Computed values

Task: estimate the GGA-PBEsol result for a (11$\bar{2}$0) slab of O$_3$OsTl (R$\bar{3}$, No. 148) (8.2 Å film).
Answer: electron affinity 4.23 eV

Q: What does BEEF-vdW give for the (010) surface of In3Al2P4As (Imm2) (8.1 Å film)?
A: The electron affinity is 4.26 eV.

Task: estimate the GGA-PBEsol result for a (100) slab of AsInO$_4$ (I4$_1$/amd, No. 141) (10.3 Å film).
Answer: electron affinity 6.10 eV

Task: estimate the HSE06 result for a (100) slab of Cl$_2$Cs$_2$I$_2$Sn (I4/mmm, No. 139) (5.5 Å film).
Answer: electron affinity 2.10 eV

Q: What does GGA-PBEsol give for the (11-20) surface of CdAlSbS (R3m) (8.5 Å film)?
A: The electron affinity is 3.92 eV.

Task: estimate the r²SCAN result for a sheet of Ga2TeSe (P63mc) (3 layers) (remark: doubtful).
Answer: electron affinity 4.71 eV

Task: estimate the HISS result for a (100) slab of GeO$_4$Ra$_2$ (I4/mmm, No. 139) (10.1 Å film).
Answer: electron affinity 1.70 eV

Task: estimate the GGA-PBEsol result for a (010) slab of imiterite Ag$_2$HgS$_2$ (7.9 Å film).
Answer: electron affinity 4.69 eV

Task: estimate the SCAN+rVV10 result for a (11$\bar{2}$0) slab of AsO$_6$SbSr (P312, No. 149) (5.1 Å film).
Answer: electron affinity 3.35 eV

Q: What does r²SCAN give for a (110) slab of O$_3$PtSr (Cmcm, No. 63) (9.2 Å film)?
A: The electron affinity is 4.27 eV.

Task: estimate the HSE06@PBE result for the (11-20) surface of CsO3Cl (R3m) (12.7 Å film).
Answer: electron affinity 0.76 eV

Q: What does HSEsol give for a (001) slab of β-AlH$_4$Li (10.4 Å film)?
A: The electron affinity is 2.03 eV.

Q: What does GGA-PBEsol give for a (11$\bar{2}$0) slab of AlGa$_4$P$_5$ (R3m, No. 160) (7.7 Å film)?
A: The electron affinity is 4.30 eV.

Task: estimate the r2SCAN+D3(BJ) result for a 2D form of ClRhTe (C2/m, No. 12) (2 layers).
Answer: electron affinity 4.41 eV

Task: estimate the r2SCAN+rVV10 result for the (010) surface of HPbOI (Pnma) (4.2 Å film).
Answer: electron affinity 2.60 eV

Q: What does r²SCAN give for a (010) slab of β-HNSr (3.9 Å film)?
A: The electron affinity is 1.44 eV.

Task: estimate the r²SCAN result for a (11$\bar{2}$0) slab of BaF$_6$Ti (R$\bar{3}$m, No. 166) (3.7 Å film).
Answer: electron affinity 4.02 eV

Task: estimate the r2SCAN+D3(BJ)-ATM result for a 2D form of GeI$_2$La$_2$ (R$\bar{3}$m, No. 166) (1 layer).
Answer: electron affinity 4.41 eV

Q: What does GGA-PBEsol give for a (110) slab of AsO$_4$Pd (I4$_1$md, No. 109) (9.2 Å film)?
A: The electron affinity is 6.99 eV.

Task: estimate the HSE12s result for a (001)-cut slab of CaF$_6$Ti (about 8 Å thick).
Answer: electron affinity 4.21 eV

Task: estimate the GGA-PBEsol result for a (010) slab of Co$_2$O$_7$P$_2$ (P2$_1$/c, No. 14) (14.5 Å film) (remark: not the ground state).
Answer: electron affinity 5.47 eV

Q: What does GGA-PBEsol give for a (11$\bar{2}$0) slab of Bi$_2$Cs$_2$HgRb$_2$ (R$\bar{3}$m, No. 166) (12.7 Å film)?
A: The electron affinity is 2.28 eV.

Q: What does HSE06 give for a (001) slab of AgNiO$_2$ (C2/c, No. 15) (5.0 Å film)?
A: The electron affinity is 4.91 eV.

Task: estimate the r²SCAN result for a two-dimensional structure of InSb₂S₄F.
Answer: electron affinity 4.07 eV

Q: What does HSE06 give for a (101) slab of Cl$_4$Cs$_2$I$_2$Te (I4/mmm, No. 139) (18.8 Å film)?
A: The electron affinity is 3.55 eV.

Task: estimate the LAK result for a (010) slab of AgInMgSe$_3$ (Cm, No. 8) (4.2 Å film).
Answer: electron affinity 3.67 eV

Task: estimate the GGA-PBEsol result for a (001) slab of CsI$_3$Zn (C2/m, No. 12) (12.3 Å film).
Answer: electron affinity 2.39 eV

Task: estimate the r²SCAN result for a (100) slab of I$_5$In$_2$Tl$_3$ (C2/m, No. 12) (14.0 Å film) (remark: doubtful: the cells may differ in a second way, such as a distortion that only some of them made, so their differences needn't come from the stated change).
Answer: electron affinity 3.20 eV

Task: estimate the LDA result for a (311) slab of Li$_2$O (Fm$\bar{3}$m, No. 225) (18.0 Å film).
Answer: electron affinity 1.72 eV

Task: estimate the r²SCAN result for a (110) slab of OSeZn$_2$ (I$\bar{4}$2d, No. 122) (7.2 Å film).
Answer: electron affinity 4.13 eV

Q: What does r²SCAN give for a (010)-cut slab of BeTe$_2$Zn (about 8 Å thick ({11-20} on the underlying hexagonal axes), with S for the outermost Te)?
A: The electron affinity is 2.99 eV.

Task: estimate the r²SCAN result for the (010) surface of SnSi3 (Imm2) (19.8 Å film, hydrogen-capped).
Answer: electron affinity 3.91 eV